First-principles data

Crystal; System; Method; Remark; Vacuum-level shift upon adsorption (vs. the adsorbate-free surface) [eV]
non-crystalline SiO2 carrying 4.1 fluorine atoms per nm² of surface; reacted CF2 (inserted into a surface Si-O bond), coverage 0.69 × 10¹⁴ cm⁻²; r2SCAN on r2SCAN+rVV10 geometries; "one small patch, and a learned potential made the glass; the surface is metastable, as it has a lower form; other products may be lower"; 0.13
clean Y2O3(111) (bixbyite, space group Ia-3); intact adsorbed MoO2Cl2, coverage 0.52 × 10¹⁴ cm⁻²; r2SCAN on r2SCAN+rVV10 geometries; "partly dissociated, with a bond stretched by over 18%; at best metastable, as a reacted form is lower"; 0.70
clean anatase TiO2(101); intact adsorbed acetylacetone (enol), coverage 0.86 × 10¹⁴ cm⁻²; r2SCAN on r2SCAN+rVV10 geometries; -; -1.23
a-HfO2 with OH coverage of 6.7 nm⁻²; adsorbed product of the step O-H* + Ti(OiPr)4 → O-Ti(OiPr)3* + iPrOH, coverage 0.84 × 10¹⁴ cm⁻²; r2SCAN on r2SCAN+rVV10 geometries; "one small patch, and a learned potential made the glass; the product may have lower forms"; -0.11
adsorbate-free β-Ga2O3(010); intact adsorbed EtOH, coverage 0.73 × 10¹⁴ cm⁻²; r2SCAN on r2SCAN+rVV10 geometries; the surface is metastable, as it has a lower form; -0.63
hexagonal La2O3(0001) hydroxylated to 10.0 OH groups/nm²; adsorbed product of the step O-H* + AlEt3 → O-AlEt2* + C2H6, coverage 0.83 × 10¹⁴ cm⁻²; r2SCAN on r2SCAN+rVV10 geometries; "one of several forms of this termination; the surface is metastable, as it has a lower form; the product may have lower forms"; 0.52
adsorbate-free β-Si3N4(10-10); intact adsorbed HF, coverage 0.76 × 10¹⁴ cm⁻²; r2SCAN on r2SCAN+rVV10 geometries; at best metastable, as a reacted form is lower; -0.49
hydroxylated MgO(111), with 13.1 bridging OH per nm²; reacted HBr (split into Br (with no bond to the surface) and H (on O)), coverage 1.09 per nm²; r2SCAN on r2SCAN+rVV10 geometries; other products may be lower; 2.56
clean In2O3(111) (bixbyite, space group Ia-3); reacted H2S (split into SH (on In) and H (on O)), coverage 0.56 × 10¹⁴ cm⁻²; r2SCAN on r2SCAN+rVV10 geometries; other products may be lower; -0.18
a-Al2O3 with OH coverage of 7.2 nm⁻²; adsorbed product of the step O-H* + SiH3(NiPr2) → O-SiH3* + HNiPr2, coverage 0.90 × 10¹⁴ cm⁻²; r2SCAN on r2SCAN+rVV10 geometries; "one small patch, and a learned potential made the glass; the surface is metastable, as it has a lower form; the product may have lower forms"; 0.12
hydroxylated wurtzite ZnO(0001), with 5.6 bridging OH per nm²; reacted B2H6 (rearranged), coverage 0.92 per nm²; r2SCAN on r2SCAN+rVV10 geometries; "the slab has an unscreened polarization field; other products may be lower"; 1.49
clean AlN(10-10); intact adsorbed hexafluoroacetylacetone (enol), coverage 1.08 × 10¹⁴ cm⁻²; r2SCAN on r2SCAN+rVV10 geometries; at best metastable, as a reacted form is lower; -0.01
Si(100)-(2×1), with one H on each dimer atom; adsorbed atomic H, coverage 0.85 per nm²; r2SCAN on r2SCAN+rVV10 geometries; a bond of the surface opens; 0.00
hydroxylated m-ZrO2(-111) at a bridging OH coverage of 4.5 nm⁻²; intact adsorbed 1,2,4-triazole, coverage 0.75 × 10¹⁴ cm⁻²; r2SCAN on r2SCAN+rVV10 geometries; -; -0.01
H-covered Ge(100)-p(2×1) with all dimers doubly occupied (one H per dimer Ge); adsorbed product of the step Ge-H* + SiCl4 → Ge-SiCl3* + HCl, coverage 0.78 × 10¹⁴ cm⁻²; r2SCAN on r2SCAN+rVV10 geometries; the product may have lower forms; 0.28
a-Ta2O5 with OH coverage of 4.7 nm⁻²; adsorbed product of the step O-H* + AlEt3 → O-AlEt2* + C2H6, coverage 0.79 × 10¹⁴ cm⁻²; r2SCAN on r2SCAN+rVV10 geometries; "one small patch, and a learned potential made the glass; the surface is metastable, as it has a lower form; the product may have lower forms"; 0.47